Calculated properties

compound & space group & case & functional & remark & result \\
\hline
ordered Ga0.5Al0.5F3 & R-3, #148 & calculated at 600 K & r²SCAN & - & 100 × F_cubic/F_harmonic at classical thermal displacements 22; percent of heat-carrying phonon scattering due to four-phonon processes 12; coherences' conductivity κC as a percentage of total lattice thermal conductivity 10 \\
Y6MnSi2S14 & P3 & at 600 K & r²SCAN & - & frequency at which the normalised accumulated lattice thermal conductivity reaches 50% 44 cm⁻¹; frequency at which the normalised accumulated lattice thermal conductivity reaches 90% 97 cm⁻¹ \\
S2Sc2Te & Immm, #71 & holes & r2SCAN with spin–orbit coupling & The undoped crystal's own electrons and holes change the coefficient by 10 μV/K or more up to 10¹⁸ per cm³ at 900 K, and the second set's often at heavier doping and lower temperature too. Those values hang on the gap, and on giving electrons and holes the same relaxation time. r2SCAN usually makes a gap too narrow. HSE06 gives these bands a gap of 1.43 eV & thermoelectric power (TEP) at 300 K with doping of 1e+18 per cubic centimetre 374 μV K⁻¹; thermoelectric power (TEP) at 300 K with doping of 1e+19 per cubic centimetre 188 μV K⁻¹; thermoelectric power (TEP) at 300 K with doping of 1e+20 per cubic centimetre 63 μV K⁻¹; thermoelectric power (TEP) at 300 K with doping of 1e+21 per cubic centimetre 36 μV K⁻¹ \\
sodium tetrahydroxocuprate(II) (Na2Cu(OH)4) & Pna21, #33 & - & r²SCAN & - & F_vib(50 K) 147 meV/atom; F_vib(100 K) 146 meV/atom; F_vib(200 K) 138 meV/atom; F_vib(298 K) 123 meV/atom; F_vib(600 K) 48 meV/atom; F_vib(1000 K) -99 meV/atom \\